Calculated properties

| formula | space group | case | functional | remark | result |
|---|---|---|---|---|---|
| SnSi$_3$ | #42 | +3% [001] uniaxial strain | DFT (PBEsol) | without LO-TO splitting | highest Γ-point phonon frequency 470 cm-1 |
| Cu$_2$Al$_5$ | #194 | - | DFT (PBE) | - | cell volume per atom 15.2 Å3/atom |